Calculated properties

amorphous-phase Ga2O3, O atom (bonded to 3 Ga; 2.84 Å from the defect) at an O vacancy holding one H (charge +1; as H on metal; the missing O was bonded to 3 Ga; nearest metals Ga at 1.8 Å, Ga at 2.2 Å, Ga at 2.3 Å, Ga at 3.1 Å and Ga at 3.6 Å) / HSE06 on r2SCAN geometries (remark: such values missed their lab check; a learned potential made the glass) / ¹⁷O quadrupole coupling constant (C_Q): 6.63 MHz
(100) face of Si0.5Ge0.5, 2×1 reconstructed and covered with one hydrogen per dimer atom, after gaining 1.6 HCl units per square nanometer, recoil ejection of H from the surface, momentum imparted along the outward normal to H lying 0.49 Å below the uppermost atom and held to the surface by 1 H-Ge bond, 1.22 nm² surface cell at 0 K / HSE06 on r2SCAN geometries (remark: not checked against measurements) / energy cost of removing a neutral hydrogen atom with all atomic positions fixed: 3.15 eV
RhSi (Pnma), dissolved Sb, rich limits set by the pure elements or spontaneous vacancies, ignoring other compounds / PBEsol on r2SCAN geometries (remark: not checked against measurements) / equilibrium Ea for interstitial diffusion from the ground-state site, Rh-rich: 6.61 eV / equilibrium Ea for interstitial diffusion from the ground-state site, Si-rich: 4.84 eV
clean (110) surface of tantalum, C atom (bonded to 3 H and C; one of 2 alike) of intact adsorbed iPrOH, areal coverage of 0.81 per square nanometer / r2SCAN ΔSCF on r2SCAN+rVV10 geometries (remark: not checked against measurements; at best metastable, as a reacted form is lower) / core-level C 1s binding-energy shift (relative to C bonded to 3 H and C in gaseous iPrOH, a mean over 2 such atoms, after adding the adsorbate-free surface's work function): -0.38 eV / initial-state part of the C 1s shift (relative to C bonded to 3 H and C in gaseous iPrOH, a mean over 2 such atoms, after adding the adsorbate-free surface's work function): 1.62 eV / final-state (screening) part of the C 1s shift (relative to C bonded to 3 H and C in gaseous iPrOH, a mean over 2 such atoms, after adding the adsorbate-free surface's work function): -2.00 eV
amorphous In-Ga mixed oxide with a molar In-to-Ga ratio of 2:1, O atom (neighbours In at 2.08 Å (which has 5 O), In at 2.10 Å (6 O), In at 2.24 Å (6 O); 2.49 Å from the defect) at an O vacancy (charge 0; the missing O was bonded to 4 In; nearest metals In at 1.9 Å, In at 2.1 Å, In at 2.2 Å, In at 2.6 Å and In at 3.6 Å), 1 eV smearing, energy calibration from the experimental ZnO peak position / r2SCAN with half a core hole (remark: not checked against measurements; a learned potential made the glass; it may ionize in a larger cell) / σ_peak (O K-edge absorption, 1st of 3 peaks): 1.22 Mb / O K-edge XAS intensity at the top of peak 2 of 3 (as a cross section): 0.74 Mb / σ_abs at the 3rd of 3 O K-edge peaks: 0.73 Mb
GaAs (gallium monoarsenide), nearest-neighbor C(As)–V(As) pair, q = +2, point group Cs / RPBE at r2SCAN's lattice / C–Ga separation averaged over 3 neighbours of the defect's carbon atom (64-site supercell, single-k-point sampling): 2.020 Å
H interstitial close to the Si(111)/SiO2 interface, 0.1 Å from interface 1 in a-SiO2, bonded to 2 Si for q = +1 and to 1 Si for q = -1 / HSE06 (remark: one site in one model; a metastable level; this method missed its lab check; includes rebonding) / vertical CTL (0 → -1) referenced to the Si VBM: 1.24 eV / E_rel (q: 0 → -1, after the vertical transition): 0.53 eV / vertical CTL (-1 → 0) referenced to the Si VBM: 0.23 eV / E_rel (q: -1 → 0, after the vertical transition): 0.48 eV / ΔQ (0/-1): 2.7 amu^½ Å
β-Si3N4(0001) with 6.0 F and 6.0 NH per nm², F atom (bonded to Hf; one of 4 alike) of intact adsorbed HfF4, coverage 0.67 per nm² / PBEsol ΔSCF on r2SCAN+rVV10 geometries (remark: not checked against measurements) / chemical shift ΔEb of the fluorine 1s binding energy relative to fluorine bonded to hafnium in HfF4 vapour: -1.65 eV
amorphous Al2O3 between TiN(001) electrodes with 5.2 more O per nm², N atom (bonded to 6 Ti at 2.10 to 2.17 Å; 3.0 Å from the defect's centre; 2.1 Å into the electrode from the electrode's outer plane) at O on N's site (4.3 Å into the electrode from the electrode's outer plane) in a stack / PBEsol ΔSCF on r2SCAN geometries (remark: atoms' shifts narrowly missed their lab check; one small model of the interface; the stack has a lower, rebuilt form) / N 1s CLS vs. the same atom with the defect absent: 0.11 eV / N 1s initial-state shift referenced to the same atom without the defect: 0.08 eV / final-state component of the N 1s CLS vs. the same atom in the defect-free cell: 0.03 eV
HfSiO4 (I41/amd), Si on Hf's site next to interstitial H, charge +2, spin 1/2, about C1 symmetry, nucleus: O with 1 Si at 1.64 Å and 2 Hf at 2.16 to 2.23 Å, 2.5 Å from the atom with the most spin / PBEsol on HSE06 geometries / isotropic ¹⁷O hyperfine constant A_iso: -13.9 MHz / A_dip(¹⁷O) (A∥ = A_iso + 2A_dip): -23.6 MHz / oxygen-17 quadrupole coupling constant (QCC): 1.96 MHz / atomic spin population (Voronoi partitioning): 0.148 electrons
interstitial Ta in amorphous W50Si20N30, atom relaxed after insertion at the largest voids, unweighted mean over sites / RPBE on r2SCAN geometries (remark: the same calculation in r2SCAN missed its lab check; a learned potential made the glass; other atoms move most in some hops; an estimate, as the glass settled further at some sites; a lower path may be missing; some hops don't start from their lowest state; single hops understate the barrier to diffusion) / E_sol at the saddle point of the easiest hop, referenced to bulk Ta: 1.62 eV
Mn solute at a symmetric Σ11 (332)/[1-10] tilt boundary in BCC Mo, substitutional solute on the Mo site, 4.3 atoms nm⁻² / LDA (remark: the functionals differ on the solute's moment) / magnetic moment of the Mn solute: 0.00 Bohr magnetons
alpha-cristobalite SiO2 (101) surface carrying 4.9 × 10¹⁴ single silanols/cm², band of the Hf-O stretch of O bonded to Hf and Zn (mixed with the motion of the slab's own bonds; one mode per cell) at the reacting site after the step Zn-O-H* + Hf(NMe2)4 → Zn-O-Hf(NMe2)3* + HNMe2 (earlier: ZnMe2 binds at O-H and loses Me as CH4, then H2O replaces the grafted group's Me with OH, releasing CH4), supercell cross-section 1.6 nm² / PBEsol (remark: not checked against measurements; the product may have lower forms; less sure, as it couples to atoms that were held) / IR band intensity per simulation cell (electric field along the surface normal): 220 km/mol
InP (indium monophosphide), Ga(P), charge +3, spin 1/2, about Cs symmetry, nucleus: Ga with 1 P at 2.67 Å and 3 In at 2.78 to 3.02 Å, part of the defect and with the most spin / r2SCAN on HSE06 geometries (remark: this charge is never the stable one; the isotropic part lacks core polarization; in a test radical the isotropic part was over 25% off the all-electron value) / gallium-69 contact hyperfine constant: -261 MHz / Ga-69 dipolar hyperfine constant A_dip (A∥ = A_iso + 2A_dip): 85.7 MHz
amorphous InGaZnO4 cooled from the melt at 3 K/ps, Ga atom (neighbours O at 1.87, 1.91, 1.92 and 1.99 Å; H at 1.80 Å; nearest metal Zn at 2.84 Å; 1.8 Å from the defect) at interstitial H (charge -1; as H on metal; nearest metals Ga at 1.8 Å, In at 1.9 Å, Ga at 2.6 Å, In at 2.8 Å and Zn at 3.5 Å) / r2SCAN (remark: not checked against measurements; a learned potential made the glass; usually not the lowest form at this charge; includes a lasting rearrangement of the glass; without the cell's charged background, about 0.2 eV higher per unit of positive charge; with the core hole its sign may differ) / initial-state ΔBE(Ga 1s) vs. the Ga mean in the defect-free film: 0.05 eV / initial-state chemical shift of the Ga 1s XPS binding energy from the same atom's defect-free value: 0.14 eV
H-terminated Si(110) (apart from the reaction site), band of the antisymmetric stretch of H bonded to B and Ge (one mode per cell) at the reacting site after the step B2H6(g) → BH3* + BH3(g) (at two bonded surface atoms (bare Ge and bare Ge)), supercell cross-section 1.3 nm² / PBEsol (remark: the product may have lower forms) / harmonic frequency ω: 1305 cm-1
amorphous In-Ga-Zn oxide (In:Ga:Zn = 4:2:3), In atom (bonded to 5 O; 2.91 Å from the defect) at interstitial H (charge +1; as a hydroxyl; nearest metals In at 2.6 Å, In at 2.7 Å, In at 2.8 Å, In at 2.9 Å and Ga at 3.1 Å) / LAK on r2SCAN geometries (remark: such values missed their lab check, which had only other elements; a learned potential made the glass) / ¹¹⁵In quadrupole coupling C_Q (eQV_zz/h): -126 MHz
HfZrO4 (hafnium zirconate) (Pc, no. 7), Sc(Hf), polar orthorhombic phase, Hf and Zr in alternate (001) planes, charge +1, spin 1, about C1 symmetry, nucleus: Hf with 7 O at 2.02 to 2.25 Å, 2.25 Å from the atom with the most spin / r2SCAN on HSE06 geometries (remark: a lower, rearranged state exists) / atomic spin population (Voronoi partitioning): -0.013 electrons
fluorine substituting for oxygen in amorphous indium gallium oxide with In:Ga = 1:5, averaged over sites, Fermi level at EC, chemical potentials from ½F2 and ½O2 / r2SCAN (remark: a learned potential made the glass; not checked against measurements) / charged-state formation energy (q = +1): -0.45 eV
ZrC (zirconium(IV) carbide) (Fm-3m, no. 225), Cd diffusion by exchange with a vacancy, Zr sublattice, paired with V_Zr, rich limits at the elemental references or the onset of spontaneous vacancy formation, other compounds not considered / RPBE on r2SCAN geometries (remark: the same calculation in r2SCAN missed its lab check; an upper bound; a lower path may be missing; diffusion in real samples may be far faster) / Q with thermal equilibrium vacancies (Zr-rich limit): 8.29 eV / Q with thermal equilibrium vacancies (C-rich limit): 7.41 eV
GaP (gallium monophosphide), P(i), charge 0, Cs symmetry, local vibrational mode: the 3rd highest of 3 found about its light atoms, mostly of atoms other than the defect's P, in a phonon gap / RPBE at r2SCAN's lattice (remark: its lab check passed, but had no case like this) / harmonic frequency calculated in the 64-atom host supercell with one k-point: 289 cm-1
adsorbate-free monoclinic ZrO2(001) surface, ordered monolayer of the sulfonic acid C12H26O3S (R-SO3H → RSO3* + H*, R = dodecyl, H* on a surface anion) / r2SCAN+rVV10 on rev-vdW-DF2 geometries (remark: this kind of calculation missed its lab check; at one density or more, includes a rearrangement of the surface) / grafting density σ with the lower energy per molecule (tested at 2.48 and 3.73): 3.73 molecules/nm²
single nitrogen vacancy near the interface of fully strained Al0.5Ga0.5N on (0001)-oriented GaN, d = 3.5 Å into Al0.5Ga0.5N from interface 1, (0001) Ga-face of GaN abutting Al0.5Ga0.5N, NN: 2 Al + 2 Ga / r2SCAN (remark: one site in one model; the same calculation in HSE06 missed its lab check) / Et − Ev (+3/+1), GaN: 0.08 eV
AlAs (F-43m) with Ge on 1.56% of the Al sites (3.4×10²⁰ cm⁻³), periodic array of neutral dopants, at the undoped r2SCAN lattice, no spin-orbit coupling / TASK on r2SCAN geometries (remark: not checked against measurements) / calculated mean energy of the minority-spin Ge s level in the gap (above the valence band edge): 2.39 eV / calculated bottom of the minority-spin Ge s level in the gap (above the valence band edge): 2.15 eV / calculated top of the minority-spin Ge s level in the gap (above the valence band edge): 2.46 eV / filling of the minority-spin Ge s level in the gap: 2 % / share on Ge of the minority-spin Ge s level in the gap: 32 %